r²SCAN run on tetragonal Pt2Si (diplatinum silicide) in I4/mmm, sheared along [100] on (011), cell otherwise free to relax finished: d(Pt–Si) of the most stretched bond at shear strain γ = 0% = 2.471 Å, d(Pt–Si) of the most stretched bond at shear strain γ = 1.4% = 2.485 Å, d(Pt–Si) of the most stretched bond at shear strain γ = 3.5% = 2.508 Å, d(Pt–Si) of the most stretched bond at shear strain γ = 5.2% = 2.528 Å, d(Pt–Si) of the most stretched bond at shear strain γ = 6.1% = 2.538 Å, d(Pt–Si) of the most stretched bond at shear strain γ = 7% = 2.548 Å